DFT results

We ran r²SCAN on MnFeNi6 [P4/mmm] and found that its elastic constant (C11) is 285 GPa, its elastic constant (C12) is 160 GPa, its elastic constant (C13) is 159 GPa, its elastic constant (C33) is 285 GPa, its elastic constant (C44) is 150 GPa and its elastic constant (C66) is 150 GPa.

We ran r2SCAN+rVV10 on La6Bi3SbAs2 [C2/m] and found that its elastic constant (C44) is 59.8 GPa, its elastic constant (C55) is 28.9 GPa, its elastic constant (C66) is 25.3 GPa, its elastic constant (C15) is 15.9 GPa, its elastic constant (C25) is -8.6 GPa and its elastic constant (C35) is -7.6 GPa.

When ScInS3 [P21/m] is calculated with r2SCAN+rVV10, the elastic constant (C46) is 8.8 GPa.

We ran r²SCAN on Ag2In8Ga [C2/m] and found that its elastic constant (C44) is 12.1 GPa, its elastic constant (C55) is 8.9 GPa, its elastic constant (C66) is 18.9 GPa, its elastic constant (C15) is -2.2 GPa, its elastic constant (C25) is 3.2 GPa and its elastic constant (C35) is -0.2 GPa.

We ran r²SCAN on NdFe4Al8 [I4/mmm] and found that its elastic constant (C11) is 261 GPa, its elastic constant (C12) is 24.1 GPa, its elastic constant (C13) is 40.4 GPa, its elastic constant (C33) is 252 GPa, its elastic constant (C44) is 67.4 GPa and its elastic constant (C66) is 73.8 GPa.

When Sr4AlSi3 [Pmm2] is calculated with r²SCAN, the elastic constant (C11) is 96.7 GPa, the elastic constant (C12) is 22.8 GPa, the elastic constant (C13) is 18.7 GPa, the elastic constant (C22) is 81.7 GPa, the elastic constant (C23) is 24.2 GPa and the elastic constant (C33) is 71.8 GPa.

When B4O5F2 [C2/m] is calculated with r2SCAN+rVV10 (remark: elastically unstable), the elastic constant (C46) is 7.0 GPa.

When Sr2MgPt7P3 [I-4m2] is calculated with r²SCAN, the elastic constant (C11) is 215 GPa, the elastic constant (C12) is 98.5 GPa, the elastic constant (C13) is 123 GPa, the elastic constant (C33) is 229 GPa, the elastic constant (C44) is 69.7 GPa and the elastic constant (C66) is 46.9 GPa.